First-principles data

magnesium tetraboride (Pnma) was studied in DFT-r2SCAN, where its Debye-averaged speed of sound equals 7.39 km/s, its maximum speed of sound in any direction equals 14.28 km/s, its min. single-crystal sound speed (all directions) equals 4.26 km/s, its acoustic impedance Z (polycrystal) equals 28.6 MRayl and its Cahill minimum thermal conductivity κ_min at room temperature equals 1.79 W/m·K. the scandium aluminum nitride ScAl3N4 (Cm) was studied in DFT-r2SCAN, where its Debye-averaged speed of sound equals 5.79 km/s, its maximum speed of sound in any direction equals 10.11 km/s, its min. single-crystal sound speed (all directions) equals 4.62 km/s, its acoustic impedance Z (polycrystal) equals 32.0 MRayl and its Cahill minimum thermal conductivity κ_min at room temperature equals 1.50 W/m·K.